r2SCAN+rVV10 gives Ra2Fr3SbBr4 [P-3m1] a crystallographic density Dx of 5.40 g/cm3 and a ΔE vs. competing phases of 70 meV atom⁻¹. r2SCAN+rVV10 predicts that ordered Hg0.6Zn0.4Te [Imm2] has a crystallographic density Dx of 7.14 g/cm3, a ΔE vs. competing phases of 8 meV atom⁻¹ and an E_coh of 2.11 eV per atom.